- hexagonal Sn2Rh4LaCa [P-6m2]: DFT (r2SCAN) real permittivity ε′ at 633 nm -4.1, imaginary dielectric function ε_2(633 nm) 15
- monoclinic Ga11NiLa [C2/m]: DFT (r2SCAN) volume 17.9 Å3/atom
- rhombohedral UThO4 [R-3m]: r²SCAN+U μ_U 1.73 μB
- monoclinic GaAg2Ca8 [Cm]: DFT (r2SCAN) volume 34.1 Å3/atom
- trigonal Sr3P6O6N8 [P-3]: DFT (r2SCAN) rate of change of the band gap with pressure 44.2 meV/GPa, theoretical ∂E_g/∂(ln V) -4.10 eV, theoretical volume deformation potential of the minimum direct band gap -4.10 eV, bulk modulus B 92.7 GPa
- MgPd6Te2 [P-62m]: DFT (r2SCAN) stiffness matrix element C11 162 GPa, stiffness matrix element C12 113 GPa, stiffness matrix element C13 115 GPa, stiffness matrix element C33 115 GPa, stiffness matrix element C44 29.8 GPa
- trigonal NpHgAgCl6 [P312]: r²SCAN+rVV10 hole effective mass in the ab plane 15 mₑ, hole effective mass along c 4.8 mₑ
- Ga2GeBr8 [C2/m]: r²SCAN+rVV10 average partial charge on gallium by Bader partitioning 1.40 e, average partial charge on germanium by Bader partitioning 1.01 e, average partial charge on bromine by Bader partitioning -0.48 e